Computed values

a-InGaZnO₄ obtained at a quenching rate of 270 K ps⁻¹, Ga atom (bonded to 5 O; 3.83 Å from the defect) at an O vacancy (charge 0; the missing O was bonded to 1 In, 2 Ga and 1 Zn; nearest metals In at 1.2 Å, Ga at 1.7 Å, Ga at 2.3 Å, Zn at 2.6 Å and In at 3.6 Å) / LAK on r2SCAN geometries (remark: such values missed their lab check; a learned potential made the glass) / NQCC C_Q for Ga-71: 15.1 MHz
Ga₂O₃ with an amorphous structure, Ga atom (bonded to 4 O; 3.69 Å from the defect) at an O vacancy holding one H (charge +1; as H on metal; the missing O was bonded to 3 Ga; nearest metals Ga at 1.8 Å, Ga at 2.0 Å, Ga at 2.3 Å, Ga at 3.1 Å and Ga at 3.2 Å) / HSE06 on r2SCAN geometries (remark: such values missed their lab check; a learned potential made the glass) / NQCC C_Q for Ga-71: -17.1 MHz
amorphous In-Ga-Zn oxide (In:Ga:Zn = 1:2:1), Ga atom (bonded to 4 O at 1.82 to 1.88 Å), defect-free, quenched sample 2 / r²SCAN (remark: such values missed their lab check; a learned potential made the glass) / NQCC C_Q for Ga-71: 10.7 MHz / asymmetry parameter of the nuclear quadrupole interaction: 0.57
amorphous In-Ga oxide (In:Ga = 1:5), Ga atom (bonded to 5 O at 1.89 to 2.14 Å), defect-free, quenched sample 2 / HSE06 on r2SCAN geometries (remark: such values missed their lab check; a learned potential made the glass) / NQCC C_Q for Ga-71: -21.2 MHz